First-principles data

formula, space group, case, method, result
Cu2 Ir1 Pt1, P4mm, -, HSE, lowest optical phonon at the zone centre (negative if imaginary) 98.65 cm⁻¹
CaCu3Si, I4mm, -, GGA-PBEsol, lowest optical phonon at the zone centre (negative if imaginary) 66.02 cm⁻¹
Pt1 Ti1 Zr2, P4/mmm, -, GGA-PBEsol, lowest optical phonon at the zone centre (negative if imaginary) 113.4 cm⁻¹
Br1 Cl1 O2 Sc2, P4mm, -, GGA-PBEsol, lowest optical phonon at the zone centre (negative if imaginary) 41.91 cm⁻¹; mean electronic relative permittivity 4.540; long-wavelength refractive index (mean over directions) 2.131; birefringence (extraordinary less ordinary index) -0.309
O3 Pd1 Sr1, C2/m, -, GGA-PBEsol, lowest optical phonon at the zone centre (negative if imaginary) 70.11 cm⁻¹; mean electronic relative permittivity 5.907; long-wavelength refractive index (mean over directions) 2.430
cubic BaSi₂, -, "(111) biaxial strain, ε = +2%", DFT-LDA, lowest optical phonon at the zone centre (negative if imaginary) 51.22 cm⁻¹
Ge1 Si1 Ti2 Zr2, P4mm, "(001) biaxial strain, ε = -1%", HSE, lowest optical phonon at the zone centre (negative if imaginary) 139.9 cm⁻¹
epsilon-Au₃In, -, at 9 GPa, GGA-PBEsol, lowest optical phonon at the zone centre (negative if imaginary) 53.09 cm⁻¹
ordered BeS₀.₅Se₀.₅, P4̄m2, -, GGA-PBEsol, lowest optical phonon at the zone centre (negative if imaginary) 179.4 cm⁻¹; mean lattice thermal conductivity at 300 K 86.44 W/(m K); lattice thermal conductivity across the c axis at 300 K 95.56 W/(m K); lattice thermal conductivity along the c axis at 300 K 68.20 W/(m K); mean lattice thermal conductivity at 300 K with a single isotope of each element 118.5 W/(m K)
Hg4 Pb1 S4 Se1, R3m, cell parameters taken from CdHg₄S₄Se, GGA-PBEsol, lowest optical phonon at the zone centre (negative if imaginary) -25.38 cm⁻¹
Ag1 Te2 Y1, R3m, -, HSE03, lowest optical phonon at the zone centre (negative if imaginary) 19.03 cm⁻¹
Ga3Al2P3Sb2, Imm2, -2% biaxial strain in the (001) plane, r²SCAN, lowest optical phonon at the zone centre (negative if imaginary) 51.44 cm⁻¹